First-principles data

We ran r²SCAN on a free-standing 0.63 nm thick (110) film of ruthenium monoaluminide (RuAl) in Pm-3m, No. 221 (slab of 3 atomic layers, ordered N adlayer (7.9 atoms/nm²) on the top surface, 300 K, transport along [001]) (remark: not checked against measurements) and found that its ballistic-limit G/W (chemical potential shift Δμ = -0.2 eV) is 8.09 G₀/nm, its ballistic-limit G/W (chemical potential shift Δμ = -0.1 eV) is 8.05 G₀/nm, its ballistic-limit G/W (chemical potential shift Δμ = +0.1 eV) is 4.68 G₀/nm and its ballistic-limit G/W (chemical potential shift Δμ = +0.2 eV) is 5.49 G₀/nm. We ran r²SCAN+rVV10 on wurtzite-structure AlN with 8.33% of its cation sites occupied by Lu ((0001) film, biaxial strain ε = +2%, one quasi-random cation arrangement in an Al44Lu4N48 cell) (remark: this method missed its lab check) and found that its high-frequency dielectric constant perpendicular to the c axis is 4.46 and its optical dielectric constant along the c-axis is 4.63. When an O atom (bonded to 3 In; 1.73 Å from the defect) at interstitial H (charge -1; as a hydroxyl; nearest metals In at 2.4 Å, In at 2.5 Å, In at 2.9 Å, Ga at 2.9 Å and Ga at 3.3 Å) in In-Ga-Zn oxide (amorphous, 3:1:1 metal atomic ratio) is calculated with r²SCAN (remark: such values missed their lab check; a learned potential made the glass; metals trap two of the electrons, and in HSE06 such forms are almost never as stable as charge +1; the sign means little, as η is near 1), the ¹⁷O quadrupolar coupling constant C_Q is 1.43 MHz and the η_Q is 0.99. We ran HSE06-D3(BJ)//r²SCAN+rVV10 on the reaction BH3(g) + H* → BH2* + H2(g) (exchange with a surface group; the two bonds swap partners) at a surface Si atom on hydrogen-covered silicon (001)-2×1 surface with its in-plane lattice parameter changed by −3.0% (surface cell area 2.22 nm²) (remark: not checked against measurements; other bonds change too) and found that its reaction energy ΔE, separated reactants → separated products is -0.14 eV. When the gas-phase dissociative ionization e⁻ + InCpMe2 → InCpMe⁺ + CH3 + 2 e⁻ is calculated with r²SCAN-D4//ωB97X-D3(BJ) (remark: not checked against measurements), the E_th (thermochemical, 0 K) is 8.21 eV. We ran r²SCAN+rVV10 on a rutile cell of 8 TiO2 formula units with 2 Ti replaced with Al and 2 Li inserted interstitially (space group C2, fully optimized lattice, most stable atomic arrangement found) (remark: not checked against measurements) and found that its avg. bond distance for Ti is 1.930 angstrom, its shortest Ti bond length is 1.826 angstrom, its CN_eff(Ti) is 5.2, its Δr_max(Ti) from the ideal site is 0.28 angstrom, its avg. bond distance for Al is 1.892 angstrom and its shortest Al bond length is 1.840 angstrom. When Sn on Hf's site next to a vacancy of O in monoclinic HfO2 in P21/c (in its lowest form at each charge) is calculated with r²SCAN (remark: not checked against measurements), the trace of the relaxation volume tensor for q = -1, E_F at the VBM is 5.8 Å3 and the relaxation volume for q = -1, E_F at the CBM is 4.9 Å3. We ran rev-vdW-DF2 on RuOF4* + BH2* → RuOF3* + BH2F* on Ru(0001) (remark: this method puts whole depositions too far uphill; a bond is so stretched that an adsorbate may be little more than its pieces) and found that its energy change of the surface reaction, each species adsorbed on its own is -1.35 eV. We ran rev-vdW-DF2 on loss of one H atom from adsorbed CHOH to the surface, forming HCO* and H*, on Al-terminated Al3Ti(110) (remark: this method missed its lab check) and found that its intrinsic activation energy of the surface step, from the adsorbed reactant is 0.51 eV. We ran r²SCAN on platinum dialuminide (PtAl2) in Fm-3m, No. 225 (CaF2-type, under uniaxial tensile stress along [111]) and found that its ε_trans along [1-10] at ε_axial = +1% is -0.3 %, its ε_trans along [1-10] at ε_axial = +2.5% is -0.9 %, its ε_trans along [1-10] at ε_axial = +5% is -1.7 %, its ε_trans along [1-10] at ε_axial = +7.5% is -2.5 %, its ε_trans along [1-10] at ε_axial = +10% is -3.4 % and its ε_trans along [1-10] at ε_axial = +12.5% is -4.3 %. We ran r²SCAN+rVV10 on MeNHNH2 adsorbed on α-cristobalite SiO2(101) with 4.9 single silanols per nm² (undissociated, 0.61 molecules/nm²) and found that its net Bader charge of the adsorbate is 0.12 e and its adsorption-induced vacuum level shift is -0.64 eV. We ran PBEsol on r²SCAN geometries on F on O's site (1.6 Å into the monoclinic HfO2(010) from the electrode's outer plane; nearest its centre are F at 0.0 Å, Ti at 2.0 Å and Hf at 2.0 Å) in a stack of metal-insulator-metal stack of monoclinic (010) HfO2 with (001) TiN electrodes and an additional oxygen dose of 7.5 × 10¹⁴ atoms/cm² (remark: atoms' shifts narrowly missed their lab check; one small model of the interface) and found that its initial-state N 1s XPS shift produced by the defect at a single atomic site 3.1 Å from its center is 0.10 eV, its initial-state Ti 2p XPS shift produced by the defect at a single atomic site 3.1 Å from its center is 0.02 eV, its initial-state O 1s XPS shift produced by the defect at a single atomic site 3.2 Å from its center is 0.02 eV and its initial-state Hf 4f XPS shift produced by the defect at a single atomic site 3.2 Å from its center is 0.01 eV.